Calculated properties

HSE06 hybrid DFT gives an O vacancy with added Cl near the interface of SiO$_{2}$ on Si$_{0.75}$Ge$_{0.25}$(001) strained to Si (0.3 Å into the Si0.75Ge0.25 from interface 1) (remark: one site in one model; a metastable level; this method missed its lab check) an E(0/-1) − E$_{V}$, with E$_{V}$ of Si$_{0.75}$Ge$_{0.25}$ of 0.78 eV.

TASK predicts that N on Si's site near the interface of pseudomorphic Si0.75Ge0.25 on Si(001) (2.4 Å into the Si from interface 1, at a site bonded to 4 Si) (remark: one site in one model; the same calculation in HSE06 missed its lab check) has an E(0/-1) − E$_{V}$, with E$_{V}$ of Si$_{0.75}$Ge$_{0.25}$ of 0.53 eV.

HISS predicts that P_Si + H near the HfO$_{2}$/SiO$_{2}$/Si$_{0.75}$Ge$_{0.25}$(001) interface, Si$_{0.75}$Ge$_{0.25}$ pseudomorphically strained to Si (2.1 Å into the Si0.75Ge0.25 from interface 1, the upper (001) face of Si0.75Ge0.25 against SiO2) (remark: one site in one model; one charge is only metastable; includes a wider rearrangement of the stack; its depth differs with its charge; the same calculation in HSE06 missed its lab check) has an E(+2/+1) − E$_{V}$, with E$_{V}$ of Si$_{0.75}$Ge$_{0.25}$ of -0.20 eV, an E(+2/0) − E$_{V}$, with E$_{V}$ of Si$_{0.75}$Ge$_{0.25}$ of -0.43 eV and an E(+1/0) − E$_{V}$, with E$_{V}$ of Si$_{0.75}$Ge$_{0.25}$ of -0.65 eV.